Calculated properties

Q: What does HSE06 ΔSCF on r2SCAN geometries give for Au$_{\mathrm{Ti}}$ in antiferrodistortive SrTiO$_3$ (charge -1, atom: Au with 6 O at 1.99 to 2.34 Å, part of the defect) (remark: such values missed their lab check, which had only other elements; the frozen core may make Au's shifts too large)?
A: The core-level Au 4f binding-energy shift (relative to Au on Ti's site at charge -3) is 2.24 eV.